DFT results

According to TASK on r2SCAN geometries, InGaZnO4 (R3m) with V on 11.1% of the Zn sites (1.4×10²¹ cm⁻³) (crystal with Ga and Zn in separate layers, periodic array of neutral dopants, at the undoped r2SCAN lattice, no spin-orbit coupling) (remark: not checked against measurements) has an average energy above EV of the second-lowest majority-spin V d-derived level in the CB of 4.24 eV, a lowest energy of the second-lowest majority-spin V d-like level lying in the conduction band, measured from the valence-band maximum of 4.20 eV, an upper band edge of the 2nd-lowest V d level (majority spin) in the CB above the VB edge of 4.27 eV, an occupation of the second-lowest majority-spin V d level in the CB of 0.0 % and a fraction on the vanadium atom of the second-lowest majority-spin V d level in the conduction band of 79 %.

According to rev-vdW-DF2, Hf(NH3)I4* → Hf(NH2)(HI)I3* on Hf/N-terminated HfN(100) (remark: this method missed its lab check) has a reaction barrier measured from the adsorbed reactant of 1.54 eV.

At the r2SCAN meta-GGA level, Si-for-Ta substitution in amorphous Ni50Ta50 (site average) (remark: not checked against measurements; a learned potential made the glass; only 2 sites gave a value) shows a ΔE_sub, reference: bulk Si, bulk Ta of -1.04 eV.

At the PBEsol + SOC + Landauer transport level, Mg at the Σ9 symmetric tilt GB in fcc Ir with boundary plane (221) and tilt axis [1-10] (taking the place of iridium atoms, 4.51 solute atoms per square nanometre) (remark: the same calculation in r2SCAN missed its lab check on pure metals' clean boundaries; may not be converged) shows a solute-induced increase in specific grain boundary resistance of 0.299 fΩ m², a Sharvin-corrected specific resistance of 0.971 fΩ m², a mean electron reflectivity of 64.5 % and a conductance per area from the Landauer formula of 0.6646 ×10¹⁵ S/m².

At the r2SCAN on r2SCAN+rVV10 geometries level, a Cl atom (bonded to Si, and to Si of the surface) of intact adsorbed SiMe3Cl on 4H-SiC slab with a bare (11-20) face (surface coverage 0.93 nm⁻²) (remark: at best metastable, as a reacted form is lower) shows a ground-state Bader charge of Cl of -0.78 e, a final-state Bader charge of Cl, including the core-hole charge of -0.08 e and a core-hole-induced increase in the adsorbate's Bader electron count (overestimates CT) of 0.17.

At the r2SCAN on r2SCAN+rVV10 geometries level, a P atom (bonded to 2 Si and 2 Ti of the surface) of reacted PCl3 (split into P (on Si and Ti) and 3 × Cl (on Ti)) on pristine C54 TiSi2(001) (surface coverage 0.64 nm⁻²) (remark: the thin slab distorts; the surface is metastable, as it has a lower form; other products may be lower) shows a ground-state Bader charge of P of -1.37 e, a final-state Bader charge of P, including the core-hole charge of -1.31 e and a core-hole-induced increase in the adsorbate's Bader electron count (overestimates CT) of 0.95.

According to HSE06 hybrid DFT, substitutional germanium on the zinc site (GeZn) in ZnSe (zinc selenide) (total magnetic moment 1 μB for q = +1 and 0 μB for q = 0) (remark: such barriers missed their lab check, and real ones can be far lower) has a Marcus barrier for electron capture in charge state +1 of 0.27 eV, a classical barrier for hole capture at charge state 0 (configuration-coordinate diagram) of 0.67 eV and a hole capture barrier from Marcus theory (initial charge state 0) of 0.44 eV.

At the r2SCAN meta-GGA level, an O vacancy with added S near the interface of amorphous HfO2 on amorphous In3GaZn2O8 (0.1 Å into the amorphous HfO2 from interface 1) (remark: one site in one model; a lower state of another sort isn't counted; a lower structure may be missing; includes a wider rearrangement of the stack; not checked against measurements) shows an energy released on binding a free S atom, with the Fermi level at the valence-band maximum of amorphous In3GaZn2O8 of 3.83 eV.

At the DFT-LDA level, V-doped anatase TiO2 (4 V on Ti sites and 1 Ti vacancy per 12 formula units) (lowest-energy config. found, stress = 0, SG P1, ideal anatase axes, a ≤ b, single domain, const. strain, T = 0 K) (remark: the same calculation in r2SCAN+rVV10 missed its lab check; the cell is polar, so this may be a frozen ferroelectric's response) shows a ⟨εs⟩ of 42.6, a static κ along the a axis of 59.6, a zero-frequency dielectric constant for E ∥ b of 42.7 and a static relative permittivity along the c axis of 25.4.

At the r2SCAN ΔSCF on r2SCAN+rVV10 geometries level, a C atom (bonded to 3 H and C; one of 2 alike) of intact adsorbed acetone on fluorinated (-111) surface of monoclinic HfO2 with 18.3 F atoms per nm² (surface coverage 0.76 nm⁻²) (remark: its lab check passed, but had no case like this; the surface is metastable, as it has a lower form; a bond of the surface opens) shows a C 1s core ionization energy (relative to the vacuum level of the surface with no adsorbate, calibrated using one experimental peak) of 291.66 eV.

According to HSE06 hybrid DFT, N_O near the SiO2/GaN polar-face interfaces (5.8 Å from the Ga-face GaN (0001) interface (interface 1) into the amorphous SiO2, bonded to 2 Si) (remark: one site in one model; this method missed its lab check) has a +1/0 CTL relative to the GaN VBM of 0.41 eV, a trap depth below the GaN conduction band edge, +1/0 transition of 2.80 eV, a Fermi level above the amorphous SiO2 VBM at which charge states +1 and 0 have equal formation energy of 1.48 eV, an EC − Et (+1/0, a-SiO2) of 6.00 eV, a 0/-1 CTL relative to the GaN VBM of 2.65 eV and a trap depth below the GaN conduction band edge, 0/-1 transition of 0.56 eV.

At the LAK on r2SCAN geometries level, an O atom (bonded to 2 In, 1 Ga and 1 Zn; to 3 In and 1 Zn without the defect; 3.62 Å from the defect) at interstitial H (charge +1; as a hydroxyl; nearest metals Ga at 2.4 Å, In at 2.6 Å, Zn at 2.9 Å, In at 3.1 Å and In at 3.2 Å) in amorphous In-Ga-Zn oxide (In:Ga:Zn = 5:1:6) (remark: such values missed their lab check; a learned potential made the glass) shows a NQCC C_Q for ¹⁷O of 2.42 MHz.